formula, case, theory, lowest zone-centre optic mode frequency (negative when imaginary) [cm-1]
2H-SnS2, "+1% biaxial strain in the (0001) plane, other dimensions held", vdW-DF-cx, 197.1